DFT results

1. diffusion of the pair of substitutional C and a vacancy on N sites along the Σ5 (310)[001] symmetric tilt grain boundary in rock-salt TiN: r²SCAN (remark: not checked against measurements) segregation energy relative to the same defect in bulk TiN (negative = favourable) -0.51 eV